DFT results

W_Ga with an additional H near the a-SiO$_2$/a-InGaZnO$_4$ interface, model 2 (2.5 Å into the a-InGaZnO$_4$ from interface 1) was studied in HSE06 (remark: one site in one model; one charge is only metastable; the glass itself may hold the carrier; the passivant doesn't stay bonded at the defect; includes a wider rearrangement of the stack; its depth differs with its charge; this method missed its lab check), where its E(+1/0) − E$_V$, with E$_V$ of amorphous InGaZnO$_4$ equals 3.43 eV.